Simulation summary

BaSnS2 (R-3m) was studied in GW (G₀W₀@PBE), where its theoretical Eg equals 1.97 eV. Experiment gives BaSnS2 (monoclinic, P21/c) a band gap of 2.4 eV. Ge8S2Se5Te (Pm) (under uniaxial strain of -2% in the [100] direction) was studied in HSE06@PBE, where its theoretical Eg equals 0.95 eV. Within HSE06 hybrid DFT, Sr2ZrTiO6 (P4/mmm) is found to have a theoretical Eg of 3.90 eV. MgSn (R-3m) was studied in DFT-LDA, where its theoretical Eg equals 0.00 eV. Within GGA-PBE, lanthanum orthoferrite (R-3c) (under 4 GPa) is found to have a theoretical Eg of 0.00 eV. GeRuSe4 (Cmmm) (at 1 GPa) was studied in GGA-PBE, where its theoretical Eg equals 0.00 eV. wurtzite indium(III) antimonide was studied in B3PW91 (remark: doubtful: the run may have ended in a false, metastable or unconverged electronic or spin state), where its theoretical Eg equals 0.37 eV. In the lab, InSb (sphalerite, F-43m) shows a band gap of 0.18 eV (at Γ). ZrWN2 (R-3m) was studied in SCAN, where its theoretical Eg equals 0.00 eV.